DFT results

We ran r2SCAN on an N vacancy near the interface of pseudomorphic Al0.25Ga0.75N on GaN(0001) (6.0 Å into the Al0.25Ga0.75N from interface 1, the Ga face, (0001), of GaN against Al0.25Ga0.75N, at a site bonded to 1 Al + 3 Ga) (remark: one site in one model; a metastable level in HSE06; the same calculation in HSE06 missed its lab check) and found that its ε(+3/+2) − E_VBM, GaN is 0.16 eV and its ε(+2/+1) − E_VBM, GaN is 0.00 eV.

When H_i near the Al₂O₃/GaN(0001) interface (0.8 Å into the GaN from interface 2, the N face, (000-1), of GaN against Al2O3, bonded to 1 N at charge +1, bonded to 3 Al at charge -1) is calculated with TASK (remark: one site in one model; one charge is only metastable; the H stays a proton, with its electrons on the stack's own atoms; the same calculation in HSE06 missed its lab check), the ε(+1/0) − E_VBM, GaN is 4.21 eV.